We ran HSE on vanadium on the Ti site in anatase TiO2 (charge -1, spin 1, about C2v symmetry, nucleus: O with 3 Ti at 1.90 to 2.01 Å, 4.28 Å from the atom with the most spin, mean of 2 alike) and found that its ¹⁷O A-tensor eigenvalue of smallest magnitude is -0.33 MHz, its principal component of A(¹⁷O) with the second-largest magnitude is -0.57 MHz, its ¹⁷O principal hyperfine coupling constant (largest in magnitude) is -0.78 MHz and its core contribution to the ¹⁷O Fermi contact term is 0.01 MHz.

We ran r²SCAN+rVV10 on the reaction N-H* + FeCp2 → N-Fe(C5H5)* + CpH (first ligand exchange) on NH2/NH-terminated β-Si3N4(0001) (6.0 NH2 nm⁻², 6.0 NH nm⁻²) (lateral cell area of 1.50 nm²) and found that its r(Fe-N), bond formed, in the product geometry is 1.85 Å.